DFT results

We ran LAK with a full core hole on r²SCAN geometries on an O atom (neighbours Ga at 1.83 Å (which has 4 O), Ga at 1.92 Å (4 O), In at 2.12 Å (5 O); 3.94 Å from the defect) at an O vacancy (charge +2; the missing O was bonded to 1 In and 2 Ga; nearest metals Ga at 1.7 Å, Ga at 1.8 Å, In at 2.1 Å, Ga at 3.0 Å and Ga at 3.2 Å) in amorphous InGaO_x (In/Ga = 1/1) (1 eV broadening applied, energy calibrant: measured ZnO peak) (remark: such values missed their lab check; a learned potential made the glass) and found that its leading-edge position of the O K-edge XAS at σ$_{abs}$ = 0.25 Mb is 532.55 eV, its E$_{centroid}$ (O K-edge XAS, 528–548 eV) is 538.49 eV, its O K-edge NEXAFS peak position (1st of 2) is 535.4 eV and its hν at the 2nd of 2 O K-edge absorption maxima is 542.9 eV.

When an In atom (bonded to 5 O; 2.65 Å from the defect) at an O vacancy holding two H (charge 0; as two H on metals; the missing O was bonded to 1 Ga and 2 Zn; nearest metals Ga at 1.8 Å, Zn at 2.0 Å, Zn at 2.8 Å, In at 2.9 Å and Ga at 3.7 Å) in low-density amorphous InGaZnO$_{4}$ (4.75 g/cm³) is calculated with LAK on r²SCAN geometries (remark: such values missed their lab check, which had only other elements; a learned potential made the glass), the C_Q(¹¹⁵In) is -151 MHz.

When an isolated system of one neutral chlorine atom and one neutral cadmium atom (lowest state found, E(AB) − E(A) − E(B)) is calculated with scalar-relativistic CCSD(T) (remark: not checked against measurements), the V(r = 1.4 Å) is 22.30 eV, the V(r = 1.5 Å) is 14.02 eV, the V(r = 1.6 Å) is 8.356 eV, the V(r = 1.8 Å) is 1.973 eV, the V(r = 2 Å) is -0.715 eV and the V(r = 2.2 Å) is -1.639 eV.

When the HCl* + O* → OH* + Cl* step on the Si-terminated (111) facet of NiSi$_{2}$ is calculated with optB88-vdW//rev-vdW-DF2 (remark: not checked against measurements), the energy of reaction with all species adsorbed separately is -2.12 eV.